Computed values

compound; symmetry; case; functional; net magnetic moment [μB per atom]
IrPtCo6Ni2; Pm, No. 6; -; r2SCAN; 1.36
(100) CoAlGe surface; P4/nmm, No. 129; 9.7 Å film; SOGGA; 0.00